Crystal, System, Functional, Remark, Result
a shorted capacitor of tetragonal (P4mm) KNbO3 (001) between VN(001) electrodes, "16 cation planes thick, ending in NbO2 below and KO above, rock-salt VN strained to fit the film, started as one domain, polarized toward the top interface, polarity named as it started, at the interface that the polarization points toward", r2SCAN+rVV10, "not checked against measurements; the film split into two opposed domains, so its polarization and field are only means", "N_contacts/A for O(film)–V(electrode) 6.3 per nm²; min. contact length (film O to electrode V) 1.69 Å; average O–V contact length (O in the film, V in the electrode) 1.69 Å; N_contacts/A for K(film)–V(electrode) 31.7 per nm²; min. contact length (film K to electrode V) 2.99 Å; average K–V contact length (K in the film, V in the electrode) 3.44 Å"
PbTiO3(001) thin-film capacitor (polar tetragonal P4mm phase) with VN(001) electrodes at zero bias (short circuit), "16 cation planes thick, ending in TiO2 below and PbO above, rock-salt VN strained to fit the film, abrupt single-domain model, polarized away from the top interface, at the interface that the polarization points away from", r2SCAN+rVV10, not checked against measurements; the electrode is strained by up to 5.3%, "N_contacts/A for O(film)–V(electrode) 6.6 per nm²; min. contact length (film O to electrode V) 1.71 Å; average O–V contact length (O in the film, V in the electrode) 1.71 Å; N_contacts/A for Pb(film)–V(electrode) 6.6 per nm²; min. contact length (film Pb to electrode V) 3.24 Å; average Pb–V contact length (Pb in the film, V in the electrode) 3.24 Å"